Calculated properties

| compound | symmetry | case | method | remark | result |
|---|---|---|---|---|---|
| baddeleyite-type HfO2 | - | titanium substitutional on hafnium complexed with lithium at an interstitial site, in its lowest form at each charge | HSE06 hybrid DFT | the supercell may bias an open shell's anisotropy; not checked against measurements | hydrostatic strain-induced shift in formation energy for charge state q = 0 at ΔV/V = -1.5% -6 meV; hydrostatic strain-induced shift in formation energy for charge state q = 0 at ΔV/V = +1.5% 7 meV; formation energy at -2% (001) biaxial strain relative to the unstrained crystal, q = 0 -12 meV; formation energy at +2% (001) biaxial strain relative to the unstrained crystal, q = 0 -24 meV; ΔE_f (q = 0) at -1% strain under uniaxial stress along [100] 12 meV; ΔE_f (q = 0) at +1% strain under uniaxial stress along [100] -14 meV |
| alpha-quartz SiO2 | P3221 | C on O's site next to Hf on Si's site, in its lowest form at each charge | HSE06 hybrid DFT | depends on the cell's size; the supercell may bias an open shell's anisotropy; not checked against measurements | hydrostatic strain-induced shift in formation energy for charge state q = +1 at ΔV/V = -1.5%, with E_F at the valence band maximum 32 meV; hydrostatic strain-induced shift in formation energy for charge state q = +1 at ΔV/V = +1.5%, with E_F at the valence band maximum -19 meV; ΔE_form (-2% biaxial strain, (001) plane, q = +1, E_F at VBM) 192 meV; ΔE_form (+2% biaxial strain, (001) plane, q = +1, E_F at VBM) -110 meV; strain-induced shift in formation energy for the lowest-energy defect orientation, uniaxial stress along [100], -1% strain, q = +1, E_F = E_VBM -51 meV; strain-induced shift in formation energy for the lowest-energy defect orientation, uniaxial stress along [100], +1% strain, q = +1, E_F = E_VBM -111 meV |